{"formula": "cubic strontium hydride fluoride (SrHF)", "sg": "F-43m", "xc": "DFT (LDA)", "remark": "doubtful", "electron effective mass m* [m0]": 2.75}
{"formula": "AlB2N2P", "sg": "Cm", "xc": "DFT (LDA)", "electron effective mass m* [m0]": 0.56}
{"formula": "rhombohedral ordered Ga0.4Al0.6P0.8As0.2", "sg": "R3m", "case": "at the lattice parameters of In2Al3P4As", "xc": "DFT-PBEsol", "electron effective mass m* [m0]": 0.11}
{"formula": "trigonal AlAs6Ga2In3", "sg": "P31m", "xc": "DFT-r2SCAN", "electron effective mass m* [m0]": 0.05}
{"formula": "monoclinic ordered Mg0.4Zn0.6O", "sg": "Cm", "xc": "PBEsol+D3(BJ)", "electron effective mass m* [m0]": 0.24}
{"formula": "Lu2YSc3O9", "sg": "P3m1", "case": "-1.5% biaxial strain in the (0001) plane", "xc": "AM05", "electron effective mass m* [m0]": 1.33}
{"formula": "monoclinic ordered Sn0.25Ge0.25Si0.5O2", "sg": "Pm", "xc": "PBE+D3(BJ)", "electron effective mass m* [m0]": 0.29}
{"formula": "calcite-type gallium orthoborate", "case": "+3% isotropic strain within the (0001) plane", "xc": "DFT-PBE", "electron effective mass m* [m0]": 0.48}
{"formula": "monoclinic ordered CuIn0.5Ga0.5O2", "sg": "P2/m", "case": "[100] axis strained uniaxially by -3%", "xc": "PBEsol+D3(BJ)", "electron effective mass m* [m0]": 0.48}
{"formula": "rutile TiO2", "sg": "P42/mnm", "xc": "DFT-r2SCAN", "remark": "doubtful", "electron effective mass m* [m0]": 0.88, "experimental value": "TiO2 (anatase, I41/amd): electron mass = 1 m_e (approximate)"}
{"formula": "arsenopyrite (iron arsenide sulfide)", "case": "+1% isotropic strain within the (100) plane", "xc": "DFT-PBEsol", "electron effective mass m* [m0]": 2.84}
{"formula": "rhombohedral AlBiFe2O6", "sg": "R3", "xc": "DFT (LDA)", "electron effective mass m* [m0]": 1.62}